formula  space group  system  theory  remark  result  measured
(010) BaAuSbTe₃ surface  P2₁/m  11.1 Å film  r²SCAN+SOC  doubtful: it includes the strain energy of another functional's geometry  surface energy 0.32 J/m²  -
Mo2GaC MAX phase  P63/mmc  Bi substituting for Mo, 1 in 16  DFT (r2SCAN)  -  lattice constant a 3.094 Å; lattice constant c 13.27 Å; mean distance from the doped site to its 3 nearest neighbours 2.650 Å; change in volume per atom 3.896 %  -
Heusler PrAu₂In  -  -  DFT (PBEsol)  -  lattice constant a 7.001 Å; density 12.57 g/cm³; mean distance to the nearest neighbour 3.032 Å; shortest distance between two atoms 3.032 Å  a = 7.055 Å (Heusler type, 298 K, cubic cell doubled relative to CsCl cell)
magnesium titanium carbide MgTi₃C  Pm3̄m  Pb incorporated on the Mg sublattice, 1 in 7  DFT-LDA  -  density of states within about 0.4 eV of the Fermi level 0.656 states/eV per atom  -
Ti3MoRh2  P4/mmm  -  DFT (PBEsol)  -  lowest optical phonon at the zone centre (negative if imaginary) 89.72 cm⁻¹  -
VH₄O₂Cl₂  C2/m  -  DFT (r2SCAN)  not the ground state  net moment 0.33 μB per atom  -
Mg3PtAl3Ge2  P-62m  Sb substituting for Ge, 1 in 6  DFT (r2SCAN)  -  lattice constant a 6.801 Å; lattice constant c 4.017 Å; mean distance from the doped site to its 9 nearest neighbours 2.908 Å; change in volume per atom 2.138 %  -
rubidium sodium mercury fluoride Rb₂NaHgF₆  I4/m  (100) face, 12.3 Å film  vdW-DF3-opt2  -  calculated band gap 0.00 eV  -
(110) intermetallic Mn₂FeSn surface  F4̄3m  6.3 Å film  r²SCAN+rVV10  -  surface energy 1.37 J/m²  -
(110) intermetallic SrMgLaIn surface  F4̄3m  8.4 Å film  DFT (r2SCAN)  -  mean distance to the nearest neighbour 3.395 Å; distance between the film's outermost nuclei 6.192 Å; shortest distance between two atoms 3.333 Å  -
ZrS2Br2  -  neutral S vacancy (site 2 of 2) in a sheet, 30-atom cell, from the pure elements  DFT (r2SCAN)  -  defect formation energy 0.32 eV  -
magnesium monoxide (MgO)  P6₃mc  (112̄0) face, 8.1 Å film  HSE03  doubtful: it includes the strain energy of another functional's geometry  surface energy 1.42 J/m²  MgO (Fm-3m): mean surface energy 1 J/m² (298 K)
NbPd2Al  P4/mmm  neutral Nb-on-Al antisite, 32-atom cell, from the pure elements  r²SCAN+SOC  doubtful: it includes the strain energy of another functional's geometry  defect formation energy 2.67 eV  -
AgTlS  Pnma  -  DFT (r2SCAN)  -  calculated smallest direct gap 0.657 eV  -
K3NaAu2Bi2  Pm  -  PET-OMat-S (machine-learned potential)  -  shear modulus (Hill average) 6.90 GPa; Young's modulus (Hill average) 18.16 GPa; Poisson's ratio (Hill average) 0.317  -
intermetallic Ti₄CrWGa₄  P4/m  -  MACE-MPA-0 (machine-learned potential)  -  transverse speed of sound in a polycrystal 3.212 km/s; elastic Debye temperature 423.4 K  -